Simulation summary

We ran rev-vdW-DF2 on the band of the O-H stretch of hydrogen-bonded OH bonded to two Hf (the lower in wavenumber of 2 such; one mode per cell) at the reacting site after the step N-H* + HfCl4 → N-HfCl3* + HCl on aminated m-HfO2(001) carrying 3.8 μ2-NH2 and 3.8 μ2-OH per nm² (1.1 nm² supercell) (remark: the product may have lower forms) and found that its avg. bond length (stretching bonds) is 1.027 Å. We ran PBEsol ΔSCF on r²SCAN+rVV10 geometries on a C atom (in C10H10La; bonded to H, 2 C and La; one of 10 alike) of reacted LaCp3 (split into C10H10La (on Cu) and C5H5 (on Cu)) on adsorbate-free Cu (111) facet (adsorption density 1.14 nm⁻²) (remark: its lab check passed, but had no case like this; other products may be lower; a charge-transfer final state, so the main line may lie higher) and found that its C 1s core-level binding energy relative to EF (calibrated against one experimental peak) is 284.64 eV. We ran LAK on r²SCAN geometries on an O atom (bonded to 2 In and 2 Ga; 3.12 Å from the defect) at an O vacancy (charge 0; the missing O was bonded to 2 In and 2 Ga; nearest metals In at 1.7 Å, Ga at 1.7 Å, In at 2.1 Å, Ga at 2.9 Å and Ga at 3.6 Å) in a-InGaO (In:Ga = 2:1) (remark: such values missed their lab check; a learned potential made the glass; includes a lasting rearrangement of the glass) and found that its oxygen-17 quadrupolar coupling C_Q is 1.75 MHz. We ran r2SCAN on an O atom (neighbours Ga at 1.88 Å (which has 5 O), In at 2.11 Å (6 O), In at 2.14 Å (6 O), In at 2.43 Å (6 O)) in a-InGaO (In:Ga = 1:2) (undefected host, quenched structure no. 4) (remark: not checked against measurements; a learned potential made the glass) and found that its initial-state O 1s core-level shift (CLS) from the mean O binding energy in the defect-free film is 0.02 eV. When the reaction Co(iPr-dad)2* → Co(CH3CH(CH3)NCHCNCH(CH3)CH3)(iPr-dad)* + H* on Si-terminated CoSi2(111) precovered with 6.1 H per nm² (1.49 nm² cell, iPr-dad: 1,4-diisopropyl-1,4-diazabutadiene) is calculated with rev-vdW-DF2 (remark: this method missed its lab check on clean surfaces' barriers; any barrier to entering the layer is left out), the energy of the activated complex relative to the reactant in the gas phase is -0.20 eV. We ran r²SCAN+rVV10 on Al0.67Sc0.33N (wurtzite), Mg content 2.08% and Si content 2.08% of cation sites (σ = 0, monodomain, single SQS configuration, Al30Sc16SiMgN48) (remark: this method missed its lab check) and found that its piezoelectric charge constant d33 is 22.4 pm/V, its piezoelectric charge constant d31 is -8.1 pm/V, its piezoelectric charge constant d15 is -2.4 pm/V and its clamped-film piezoelectric coefficient d33,f along c is 12.05 pm/V. We ran RPBE//r²SCAN+rVV10 on the ligand transfer F* + SiCl(CH3)3 → Cl* + SiF(CH3)3, which hands Cl to a top Al atom (originally bonded to 3 O and 3 F) on (0001) surface of fluorinated α-Al2O3, 15.3 F atoms/nm² (surface unit cell of 1.37 nm²) (remark: not checked against measurements) and found that its adsorption energy E_ads prior to reaction, with negative values for exothermic adsorption is 0.17 eV and its reaction energy from the separated reactants to the separated products, in the surface's lowest form found is 0.95 eV. When H_i in a-In-Ga-Zn-O (In:Ga:Zn = 1:4:1) (avg. over sites) is calculated with HISS + transition-state theory with r²SCAN prefactors (remark: a learned potential made the glass; not checked against measurements; in r2SCAN it would probably ionise first at some sites; a larger cell would probably lower r2SCAN's barrier at some sites), the lg(k/s⁻¹) at 100 °C of the lowest-barrier reaction turning metal-bound H into hydroxyl, q = -1 is -5.4 and the lg(k/s⁻¹) at 250 °C of the lowest-barrier reaction turning metal-bound H into hydroxyl, q = -1 is 0.0. When gaseous Zn(O2CH) (name: (formato)zinc) is calculated with binary-encounter-Bethe (BEB) theory on G0W0 levels//ωB97X-D3(BJ) (remark: not checked against measurements), the total EI cross section (10 eV) is 0.168 Å², the total EI cross section (12 eV) is 0.450 Å², the total EI cross section (15 eV) is 1.20 Å², the total EI cross section (20 eV) is 2.61 Å², the total EI cross section (30 eV) is 4.91 Å² and the total EI cross section (50 eV) is 7.14 Å². We ran LAK on r²SCAN geometries on an O atom (bonded to 4 In; 3.97 Å from the defect) at interstitial H (charge +1; as a hydroxyl; nearest metals Ga at 2.4 Å, Zn at 2.4 Å, Zn at 2.7 Å, In at 3.0 Å and In at 3.2 Å) in a-In–Ga–Zn–O with cation ratio In:Ga:Zn = 3:1:1 (remark: such values missed their lab check; a learned potential made the glass) and found that its oxygen-17 quadrupolar coupling C_Q is -1.80 MHz. When Ge on the Zr site next to La on the Zr site (GeZr–LaZr) in monoclinic ZrO2 in #14 (charge 0, spin 1/2, about C1 symmetry, nucleus: Ge with 6 O at 1.87 to 2.03 Å, part of the defect, 2.92 Å from the atom with the most spin) is calculated with HSE06 (remark: a lower, rearranged state exists; the isotropic part lacks core polarization), the isotropic component of the germanium-73 hyperfine tensor is 5.09 MHz and the b(⁷³Ge) (hyperfine tensor with A∥ = a + 2b) is 0.18 MHz. We ran harmonic transition-state theory on RPBE//rev-vdW-DF2 on the reaction Hf(CH3O)(MeCp)2(CH3)(NH2)* + H* → Hf(CH3O)(MeCp)2(NH2)* + CH4* on Hf/N-terminated HfN(100) (remark: a lower path, on which other bonds change too, may exist; further bonds break past the saddle) and found that its lg(kf/s⁻¹) at 200 °C, site-normalised, unit coverages is -5.1, its lg(kf/s⁻¹) at 300 °C, site-normalised, unit coverages is -2.0, its lg(kf/s⁻¹) at 400 °C, site-normalised, unit coverages is 0.3 and its log10 of the backward rate constant in site⁻¹ s⁻¹ at 300 °C and unit coverages is -7.1. We ran harmonic transition-state theory on optB88-vdW//rev-vdW-DF2 on SiH3CH3* → CH3* + SiH3* on silicon-terminated tetragonal WSi2(112) with 6.4 preadsorbed Br/nm² (1.24 nm² surface supercell) (remark: the same calculation in rev-vdW-DF2 missed its lab check on clean surfaces' barriers; the surface itself rearranges; the layer has a lower arrangement that the search missed; the layer rearranges into a higher form than its reference, and a lower one may exist; only an estimate, as no saddle converged) and found that its log10(k1/s⁻¹), forward step, T = 200 °C is -14.8, its log10(k1/s⁻¹), forward step, T = 300 °C is -10.5 and its log10(k1/s⁻¹), forward step, T = 400 °C is -7.5. When interstitial H near the interface of Si3N4 on the polar faces of Al0.25Ga0.75N (5.7 Å into the amorphous Si3N4 from interface 2, the N face, (000-1), of Al0.25Ga0.75N against Si3N4, bonded to 1 N at charge +1, bonded to 1 Si at charge -1, Fermi level at the VBM of Al0.25Ga0.75N, against H2 molecules) is calculated with HSE06 (remark: one site in one model; the defect moves or rebonds away from this site; its depth differs with its charge; not checked against measurements), the E_f (q = -1) is 3.00 eV. We ran r²SCAN+rVV10 on a ferroelectric o-phase (Pca21) Hf0.5Zr0.5O2 (001) layer between two grounded Ir (110) contacts (8-cation-plane slab with ordered cations, fcc Ir epitaxially strained to the slab, atomically abrupt contacts, no domain walls, zero of polarization at cubic fluorite) (remark: not checked against measurements) and found that its out-of-plane internal field E_int in the film (positive if parallel to the polarization) is 2.0 MV/cm. When the ligand transfer F* + B(OCH3)3 → OCH3* + BF(OCH3)2, which hands OCH3 to a top Zn atom (originally bonded to 4 F and 1 O) on fluorinated wurtzite ZnO(10-10), with 11.9 F per nm² (1.34 nm² cell) is calculated with ωB97M-V//r²SCAN+rVV10 (remark: r2SCAN+rVV10 missed its lab check on barriers; a higher saddle may lie on the way; a lower path may exist; the surface is metastable, as it has a lower form), the activation energy from the adsorbed state is 0.87 eV and the overall energy barrier, desorption included (largest energy rise from any state to any later state) is 1.27 eV.